Formula	Symmetry	Case	Method	Remark	Specific surface energy [J m-2]
Mo2P	Fm-3m	(111) surface	r²SCAN	-	1.70
BaCuTiTe3	Cmcm, No. 63	(001) face	GGA-PBEsol	-	0.45
MnTcO3	R-3, No. 148	(0001) face	r²SCAN+U	-	0.77
TiTa2W2B4C3	P-6m2, No. 187	(0001) face	r²SCAN	-	4.31
Co2Rh	Pnma, No. 62	(012) face	GGA-PBEsol	-	2.77
TiV2O4	Ama2	(111) surface	r²SCAN+U	may be polar	1.29
RuOs2O6	Pnnm, No. 58	(210) face	r²SCAN	-	1.68
HfTaN3	Pnma, No. 62	(101) face	r²SCAN	-	0.85
AlB2-type ThNi2	-	(10-11) face, without spin polarization	r²SCAN	-	1.30
Ba5Sb4	Cmce, No. 64	(100) face	r²SCAN+rVV10	-	0.64
AlCrO3	R-3, No. 148	(2-1-13) face	r²SCAN+U	-	2.07
Ti4MnInGaAl	Pmmm	(100) surface	r²SCAN	-	1.64
Tb2CdGe2	P4/mbm, No. 127	(110) face	r²SCAN	-	1.24
GaAsSe	Pnma, No. 62	(001) face	r²SCAN	-	0.36
NaAlTe2	P3_121, No. 152	(0001) face	r²SCAN	-	0.31
Y3Rh2Sb3	P2_1/m, No. 11	(10-2) face	r²SCAN	-	1.08
BiHfTaO6	Pna21	(110) surface	r²SCAN	-	0.80
TiMoFe4	F-43m, No. 216	(211) face	r²SCAN	-	2.67
NaBiTc2O6	Pmn2_1, No. 31	(210) face	r²SCAN+rVV10	-	1.50
Ti2P	Pnnm, No. 58	(230) face	r²SCAN	-	2.29
In13P11S3	P3, No. 143	(11-20) face	r²SCAN	-	0.63
Sc2PtAl	P4/mmm, No. 123	(102) face	r²SCAN	-	1.29
ScNi4Si2	P42/mnm	(110) surface, no spin	r²SCAN	-	2.18
HgSnAs2	I-42d, No. 122	(101) face	r²SCAN+rVV10	-	0.52